Calculated properties

Calculations on an I atom (bonded to Si, and to Si of the surface) of intact adsorbed SiI4 on clean Si(100)-p(2×2) with buckled dimers (coverage = 0.85/nm2) with r2SCAN+rVV10 (remark: at best metastable, as a reacted form is lower) yield a length of the I–Si bond of 2.55 angstrom, a d(I–Si_surf) of 2.75 angstrom and a height along the surface normal, measured from the adsorbate-free slab's topmost heavy atom of 2.2 angstrom.

Calculations on an I atom (bonded to Si) of intact adsorbed SiH2I2 on Ir(111) slab with a p(2×2) array of O adatoms in threefold fcc positions (¼ monolayer) (coverage = 0.98/nm2) with r2SCAN+rVV10 (remark: at best metastable, as a reacted form is lower) yield a length of the I–Si bond of 2.59 angstrom and a height along the surface normal, measured from the adsorbate-free slab's topmost heavy atom of 4.4 angstrom.